Computed values

Task: estimate the r2SCAN result for HfMnRh4Zn2 in P4/mmm.
Answer: net moment 0.00 μB per atom

Task: estimate the r2SCAN result for Sc2Se3 in P-31c.
Answer: energy of formation -1.95 eV per atom